- Tl3WO7 (Cmcm): r2SCAN σ$_{abs}$/V for a small spherical nanoparticle in water at λ = 400–700 nm 5.3 μm²/μm³, σ$_{abs}$/V for a small spherical nanoparticle in water at λ = 700–1350 nm 7.5 μm²/μm³
- IrRuMgBa$_{3}$O$_{9}$ (P-3m1, no. 164): r2SCAN magnetic moment 0.00 Bohr magnetons per atom
- Tl2Hg3Te4 (C2/c): r2SCAN+rVV10 elastic stiffness constant C$_{11}$ 35.3 GPa, elastic stiffness constant C$_{12}$ 23.9 GPa, elastic stiffness constant C$_{13}$ 13.1 GPa, elastic stiffness constant C$_{22}$ 51.1 GPa, elastic stiffness constant C$_{23}$ 22.6 GPa, elastic stiffness constant C$_{33}$ 31.8 GPa
- CoMn$_{3}$B$_{4}$ (Pm, no. 6): r2SCAN elastic stiffness constant C$_{11}$ 510 GPa, elastic stiffness constant C$_{12}$ 152 GPa, elastic stiffness constant C$_{13}$ 146 GPa, elastic stiffness constant C$_{22}$ 522 GPa, elastic stiffness constant C$_{23}$ 182 GPa, elastic stiffness constant C$_{33}$ 374 GPa